## MoSrSe4 (space group I41/a, #88)
r2SCAN results
theoretical direct gap Eg,dir: 0.606 eV

## Zn3Cd2O5 (space group R-3m, #166)
HSE06 results
theoretical direct gap Eg,dir: 1.777 eV
lab value: Cd0.4Zn0.6O (alloy, wurtzite, P63mc): optical gap 2.95 eV (direct, electrodeposited polycrystalline film, optical transmission)